Calculated properties

Formula & Space group & Theory & Net moment [μB per atom] \\
\hline
LiHgBS3 & Cc, #9 & r2SCAN+rVV10 & 0.00 \\